Computed values

Calculations on beta-Zr2N2S(11-20) surface (7.1 Å film) with DFT-PBE yield an E_vac − E_VBM of 5.52 eV.
With DFT (r2SCAN), we obtain for Bi substituting for Ge (next to 1 Ge and 3 Si) in SiGe [P2/m] (1 in 12) (remark: doubtful: it includes the strain energy of another functional's geometry) an energy of substitution of 1.77 eV.
With DFT-PBE, we obtain for PtIrGeSi(100) surface [Pmn2_1] (7.2 Å film) an electron work function of 4.87 eV.
Calculations on TiW4(100) surface [C2/m] (19.2 Å film) with MACE-MPA-0 (machine-learned potential) yield a surface energy of 3.67 J/m².
Calculations on In2AlP3 [Imm2] with LAK yield a calculated bandgap energy of 2.26 eV.
With r2SCAN+rVV10, we obtain for a V(Ti)^{0} center (site 1 of 2) in NbTi3O8 [Cmmm] (24-atom cell, from the pure elements) (remark: doubtful: it includes the strain energy of another functional's geometry) a formation energy of 10.74 eV.
Calculations on a neutral K vacancy in K2NiF4 [I4/mmm] (28-atom cell) with DFT-PBE yield an avg. 1NN radial relaxation around the defect (+ outward, − inward) of 0.097 angstrom and a maximum atomic displacement in the host lattice of 0.164 angstrom.
Calculations on a V(Si)^{0} center in ordered HfSn0.5Si0.5O4 [I-4m2] (48-atom cell, from the pure elements) with PET-OMat-S (machine-learned potential) yield a formation energy of 13.41 eV.
With DFT-PBE, we obtain for a Fe(Ir) center in A15 Ti3Ir [Pm-3n] (1 in 8) an energy of substitution of 2.16 eV.
Calculations on ordered Hf0.5Ti0.5O2(001) surface [P2/c] (5.1 Å film) with DFT-PBEsol yield a calculated bandgap energy of 2.69 eV. In experiments on Hf0.5Ti0.5O2 (orthorhombic, Pbcn), the optical gap is 3.42 eV (film, annealed, indirect allowed transition, XPS Hf:Ti 0.38:0.62, optical absorption).
Calculations on a Co(i)^{0} center in V2CoNiSi2 [P-4m2] (24-atom cell) with DFT-PBE yield a maximum atomic displacement in the host lattice of 0.091 angstrom.
Calculations on LaLuO3(11-20) surface [P3m1] (5.6 Å film) with PBE+D3 (remark: doubtful: it includes the strain energy of another functional's geometry) yield a surface energy of 1.39 J/m².